DFT results

Crystal  Space group  Method  Average nearest-neighbor distance around Ge (CN = 10) [Å]
VMoGe₄  C2/m  r²SCAN  2.709